Within LAK on r2SCAN geometries, an O atom (bonded to 1 In and 2 Ga; 2.95 Å from the defect) at an O vacancy (charge +2; the missing O was bonded to 2 In, 1 Ga and 1 Zn; nearest metals In at 2.4 Å, In at 2.5 Å, Zn at 2.5 Å, Ga at 2.9 Å and Ga at 3.4 Å) in a-InGaZnO4 cooled at a rate of 3 × 10¹² K/s (remark: such values missed their lab check; a learned potential made the glass) is found to have a ¹⁷O C_Q of 4.37 MHz.